Calculated properties

TaAl₁₂ (No. 204) | r2SCAN | Ta 5d PDOS per atom integrated over occupied states 4.7 | occupied Ta 5d band center relative to the Fermi level -2.14 eV | Al 3p PDOS per atom integrated over occupied states 2.0 | occupied Al 3p band center relative to the Fermi level -3.76 eV
Ta₂W₃Mo₂ (No. 12) | r2SCAN | Ta 5d PDOS per atom integrated over occupied states 4.0 | occupied Ta 5d band center relative to the Fermi level -2.46 eV | W 5d PDOS per atom integrated over occupied states 4.9 | occupied W 5d band center relative to the Fermi level -2.64 eV | Mo 4d PDOS per atom integrated over occupied states 5.2 | occupied Mo 4d band center relative to the Fermi level -2.57 eV
Pd₈Sn₂Sb (No. 71) | r2SCAN | Pd 4d PDOS per atom integrated over occupied states 9.4 | occupied Pd 4d band center relative to the Fermi level -3.02 eV | Sn 5s PDOS per atom integrated over occupied states 1.3 | occupied Sn 5s band center relative to the Fermi level -8.25 eV | Sn 5p PDOS per atom integrated over occupied states 2.6 | occupied Sn 5p band center relative to the Fermi level -3.93 eV
Hf₂ZrNiPt₂Al₃ (No. 38) | r2SCAN | Hf 5d PDOS per atom integrated over occupied states 3.0 | occupied Hf 5d band center relative to the Fermi level -3.03 eV | Zr 4d PDOS per atom integrated over occupied states 3.0 | occupied Zr 4d band center relative to the Fermi level -2.78 eV | Ni 3d PDOS per atom integrated over occupied states 8.9 | occupied Ni 3d band center relative to the Fermi level -2.52 eV
Sc₃ZrGa₁₂ (No. 123) | r2SCAN | Ga 4p PDOS per atom integrated over occupied states 2.0 | occupied Ga 4p band center relative to the Fermi level -3.96 eV
Ta₆InSb (No. 200) | r2SCAN | Ta 5d PDOS per atom integrated over occupied states 4.1 | occupied Ta 5d band center relative to the Fermi level -1.88 eV | In 5s PDOS per atom integrated over occupied states 1.0 | occupied In 5s band center relative to the Fermi level -6.87 eV | In 5p PDOS per atom integrated over occupied states 2.6 | occupied In 5p band center relative to the Fermi level -2.89 eV
NaPb₂CeS₄ (No. 10) | r²SCAN+rVV10 | Pb 6s PDOS per atom integrated over occupied states 2.0 | barycentre of the filled part of the Pb 6s band referenced to the valence band edge Ev -7.74 eV | Pb 6p PDOS per atom integrated over occupied states 1.5 | Ce 5d PDOS per atom integrated over occupied states 1.7 | Ce 4f PDOS per atom integrated over occupied states 1.2 | barycentre of the filled part of the Ce 4f band referenced to the valence band edge Ev -0.28 eV
Ca₂Pt₃GaGe₄ (No. 115) | r2SCAN | Pt 5d PDOS per atom integrated over occupied states 9.1 | occupied Pt 5d band center relative to the Fermi level -3.90 eV | Ga 4s PDOS per atom integrated over occupied states 1.1 | occupied Ga 4s band center relative to the Fermi level -7.04 eV | Ga 4p PDOS per atom integrated over occupied states 2.3 | occupied Ga 4p band center relative to the Fermi level -4.49 eV